DFT results

Compound & Case & Method & Remark & Result \\
\hline
alpha-Al$_2$O$_3$ & Y$_{Al}$, charge +1, spin 1/2, about C1 symmetry, nucleus: Al with 6 O at 1.84 to 1.96 Å, 1.94 Å from the atom with the most spin & HSE06 & - & quadrupole coupling eQVzz/h of ²⁷Al 3.74 MHz; field-gradient asymmetry η 0.60; net spin on the atom (in its Voronoi cell) -0.002 electrons; net s spin on the atom (in its PAW sphere) -0.002 electrons; net p spin on the atom (in its PAW sphere) -0.002 electrons; net d spin on the atom (in its PAW sphere) 0.001 electrons \\
AlN & As$_{Al}$, charge +1, spin 1/2, about Cs symmetry, nucleus: Al with 4 N at 1.88 to 1.90 Å, 4.68 Å from the atom with the most spin, mean of 2 alike & r²SCAN on HSE06 geometries & this charge is never the stable one & quadrupole coupling eQVzz/h of ²⁷Al 1.90 MHz; net spin on the atom (in its Voronoi cell) 0.002 electrons \\